DFT results

scalar-relativistic MP2 run on an isolated pair of neutral Co and Tl atoms, lowest electronic state found, classical scattering by the repulsive part of the potential, by centre-of-mass energy (remark: not checked against measurements; less sure, as one determinant describes the pair poorly; far from CCSD(T), as second order isn't enough) finished: momentum-transfer cross section (at 100 eV) = 4.71 Å², momentum-transfer cross section (at 300 eV) = 2.97 Å²
scalar-relativistic PBE0 run on an isolated pair of neutral Ca and Ti atoms, lowest electronic state found, classical scattering by the repulsive part of the potential, by centre-of-mass energy (remark: not checked against measurements) finished: momentum-transfer cross section (at 100 eV) = 3.35 Å², momentum-transfer cross section (at 300 eV) = 1.92 Å², momentum-transfer cross section (at 1000 eV) = 0.962 Å², momentum-transfer cross section (at 3000 eV) = 0.443 Å²
scalar-relativistic Hartree-Fock run on two-atom system of uncharged Y and Tl in free space, vs. Ecm, classical scattering on the repulsive part of V(r), lowest state found (remark: not checked against measurements) finished: momentum-transfer cross section (at 100 eV) = 5.73 Å², momentum-transfer cross section (at 300 eV) = 3.58 Å², momentum-transfer cross section (at 1000 eV) = 2.04 Å², momentum-transfer cross section (at 3000 eV) = 1.12 Å²
scalar-relativistic LDA run on two-atom system of uncharged F and Cd in free space, vs. Ecm, classical scattering on the repulsive part of V(r), lowest state found (remark: not checked against measurements) finished: momentum-transfer cross section (at 100 eV) = 3.07 Å², momentum-transfer cross section (at 300 eV) = 1.81 Å², momentum-transfer cross section (at 1000 eV) = 0.913 Å², momentum-transfer cross section (at 3000 eV) = 0.424 Å²
scalar-relativistic PBE0 run on two-atom system of uncharged Ne and Au in free space, vs. Ecm, classical scattering on the repulsive part of V(r), lowest state found (remark: not checked against measurements) finished: momentum-transfer cross section (at 100 eV) = 3.54 Å², momentum-transfer cross section (at 300 eV) = 2.14 Å², momentum-transfer cross section (at 1000 eV) = 1.11 Å², momentum-transfer cross section (at 3000 eV) = 0.548 Å²
scalar-relativistic PBE0 run on two-atom system of uncharged Pd and Tl in free space, vs. Ecm, classical scattering on the repulsive part of V(r), lowest state found (remark: not checked against measurements) finished: momentum-transfer cross section (at 100 eV) = 5.72 Å², momentum-transfer cross section (at 300 eV) = 3.74 Å², momentum-transfer cross section (at 1000 eV) = 2.15 Å², momentum-transfer cross section (at 3000 eV) = 1.21 Å²
scalar-relativistic r²SCAN run on two-atom system of uncharged He and Se in free space, vs. Ecm, classical scattering on the repulsive part of V(r), lowest state found (remark: not checked against measurements) finished: momentum-transfer cross section (at 100 eV) = 1.37 Å², momentum-transfer cross section (at 300 eV) = 0.676 Å², momentum-transfer cross section (at 1000 eV) = 0.253 Å², momentum-transfer cross section (at 3000 eV) = 0.0912 Å²
scalar-relativistic CCSD(T) run on two-atom system of uncharged Mn and Cu in free space, vs. Ecm, classical scattering on the repulsive part of V(r), lowest state found (remark: not checked against measurements; less sure, as one determinant describes the pair poorly) finished: momentum-transfer cross section (at 100 eV) = 3.30 Å², momentum-transfer cross section (at 300 eV) = 1.99 Å², momentum-transfer cross section (at 1000 eV) = 1.06 Å², momentum-transfer cross section (at 3000 eV) = 0.560 Å²
scalar-relativistic MP2 run on two-atom system of uncharged Li and Ga in free space, vs. Ecm, classical scattering on the repulsive part of V(r), lowest state found (remark: not checked against measurements) finished: momentum-transfer cross section (at 100 eV) = 1.63 Å², momentum-transfer cross section (at 300 eV) = 0.823 Å², momentum-transfer cross section (at 1000 eV) = 0.324 Å², momentum-transfer cross section (at 3000 eV) = 0.124 Å²
scalar-relativistic PBE0 run on an isolated pair of neutral In and Ir atoms, lowest electronic state found, classical scattering by the repulsive part of the potential, by centre-of-mass energy (remark: not checked against measurements) finished: momentum-transfer cross section (at 100 eV) = 5.53 Å², momentum-transfer cross section (at 300 eV) = 3.64 Å², momentum-transfer cross section (at 1000 eV) = 2.10 Å², momentum-transfer cross section (at 3000 eV) = 1.19 Å²
scalar-relativistic r²SCAN run on two-atom system of uncharged Ca and Nb in free space, vs. Ecm, classical scattering on the repulsive part of V(r), lowest state found (remark: not checked against measurements) finished: momentum-transfer cross section (at 100 eV) = 4.06 Å², momentum-transfer cross section (at 300 eV) = 2.47 Å², momentum-transfer cross section (at 1000 eV) = 1.30 Å², momentum-transfer cross section (at 3000 eV) = 0.629 Å²
scalar-relativistic MP2 run on two-atom system of uncharged H and Cr in free space, vs. Ecm, classical scattering on the repulsive part of V(r), lowest state found (remark: not checked against measurements; less sure, as one determinant describes the pair poorly) finished: momentum-transfer cross section (at 1000 eV) = 0.117 Å², momentum-transfer cross section (at 3000 eV) = 0.0322 Å²